Computed values

Within MS-B86bl, CaTi2Pt2 (I4/mmm) is found to have a formation energy per atom of -0.8 eV atom⁻¹.
BaN2Sn (I-42d, no. 122) was studied in GGA-PBEsol, where its low-frequency dielectric constant equals 19.
Within EAM (force field), Au2Pt3 (P-3m1, no. 164) is found to have a wavenumber of the lowest-lying optical phonon at the Brillouin zone centre (negative if imaginary) of 28.03 cm⁻¹.
NiPt2Ti (P4/mmm, no. 123) was studied in GGA-PBEsol, where its electronic density of states near the Fermi level (within about 0.2 eV) equals 0.310 states/eV per atom and its average Fermi velocity equals 2.765 10⁵ m/s.